First-principles data

gaseous SnH2Et, name: ethyldihydridotin; binary-encounter-Bethe (BEB) theory on G0W0 levels//ωB97X-D3(BJ) (remark: not checked against measurements); total electron-impact ionization cross section at 50 eV 11.4 Å²; total electron-impact ionization cross section at 70 eV 11.5 Å²; total electron-impact ionization cross section at 100 eV 10.7 Å²; total electron-impact ionization cross section at 200 eV 8.02 Å²; total electron-impact ionization cross section at 500 eV 4.49 Å²; total electron-impact ionization cross section at 1000 eV 2.67 Å²
gaseous SnMe(NMe2)3, name: tris(dimethylamido)(methyl)tin; binary-encounter-Bethe (BEB) theory on G0W0 levels//ωB97X-D3(BJ) (remark: not checked against measurements); total electron-impact ionization cross section at 50 eV 32.3 Å²; total electron-impact ionization cross section at 70 eV 33.9 Å²; total electron-impact ionization cross section at 100 eV 32.7 Å²; total electron-impact ionization cross section at 200 eV 25.6 Å²; total electron-impact ionization cross section at 500 eV 14.8 Å²; total electron-impact ionization cross section at 1000 eV 8.93 Å²
gaseous MgCp(tBu), name: (tert-butyl)(cyclopentadienyl)magnesium; binary-encounter-Bethe (BEB) theory on G0W0 levels//ωB97X-D3(BJ) (remark: not checked against measurements); total electron-impact ionization cross section at 50 eV 26.4 Å²; total electron-impact ionization cross section at 70 eV 27.4 Å²; total electron-impact ionization cross section at 100 eV 26.2 Å²; total electron-impact ionization cross section at 200 eV 20.2 Å²; total electron-impact ionization cross section at 500 eV 11.6 Å²; total electron-impact ionization cross section at 1000 eV 6.99 Å²
gaseous AlMe(OMe), name: methoxo(methyl)aluminium; binary-encounter-Bethe (BEB) theory on G0W0 levels//ωB97X-D3(BJ) (remark: not checked against measurements); total electron-impact ionization cross section at 50 eV 11.0 Å²; total electron-impact ionization cross section at 70 eV 11.5 Å²; total electron-impact ionization cross section at 100 eV 11.1 Å²; total electron-impact ionization cross section at 200 eV 8.64 Å²; total electron-impact ionization cross section at 500 eV 5.02 Å²; total electron-impact ionization cross section at 1000 eV 3.03 Å²